At the PET-OMat-S (machine-learned potential) level, Ti₅Sn (100) (Cmmm, No. 65) (4.0 Å film) shows a specific surface energy of 1.41 J m-2.
At the GGA-PBEsol level, CaPdPtGe₂ (100) (I4̄m2, No. 119) (8.6 Å film) shows a specific surface energy of 1.04 J m-2.
According to r2SCAN+rVV10, Au₄CuGa (100) (Cmmm, No. 65) (8.3 Å film) has a specific surface energy of 1.29 J m-2.
At the PET-OMat-S (machine-learned potential) level, VMoAs₄ (010) (Cm, No. 8) (6.5 Å film) shows a specific surface energy of 1.33 J m-2.
According to GGA-PBEsol, Ba₃Cu₂O₅ (010) (Immm, No. 71) (8.1 Å film) has a specific surface energy of 0.68 J m-2.
At the LDA level, the (11-20) surface of NiAg2Al5 (R3m) (4.3 Å film) (remark: doubtful: it includes the strain energy of another functional's geometry) shows a specific surface energy of 1.39 J m-2.
According to GGA-PBEsol, CeGaO₃ (100) (Pnma, No. 62) (5.5 Å film) has a specific surface energy of 1.02 J m-2.
At the GGA-PBEsol level, Mg₃RuRh₂Sn₃ (101̄0) (P6̄2m, No. 189) (13.0 Å film) shows a specific surface energy of 1.38 J m-2.
According to PBEsol+SOC, BaTiNiAs₂ (100) (I4̄m2, No. 119) (8.0 Å film) (remark: doubtful: it includes the strain energy of another functional's geometry) has a specific surface energy of 1.15 J m-2.
At the HSE06 level, Sc₂Pd₂Ga (100) (Immm, No. 71) (8.5 Å film) (remark: doubtful: it includes the strain energy of another functional's geometry) shows a specific surface energy of 1.55 J m-2.
According to r²SCAN, La₅Ag₄Sn (101) (P4/mmm, No. 123) (14.6 Å film) has a specific surface energy of 0.94 J m-2.
At the HISS level, Pd₂TeSe₆ (0001) (P3̄1m, No. 162) (14.5 Å film) (remark: doubtful: it includes the strain energy of another functional's geometry) shows a specific surface energy of 0.08 J m-2.
At the HSE06 level, the (100) surface of TaNb2Ge2 (P4/mbm) (10.2 Å film) (remark: doubtful: it includes the strain energy of another functional's geometry) shows a specific surface energy of 2.28 J m-2.
At the r²SCAN level, InAlBP₃ (112̄0) (P3m1, No. 156) (7.4 Å film) shows a specific surface energy of 0.47 J m-2.
According to PET-MAD-S 1.6 (machine-learned potential), wurtzite BP (101̄0) (13.8 Å film) has a specific surface energy of 1.70 J m-2.
At the GGA-PBEsol level, Fe₆Co (110) (I4/mmm, No. 139) (7.9 Å film) shows a specific surface energy of 2.87 J m-2.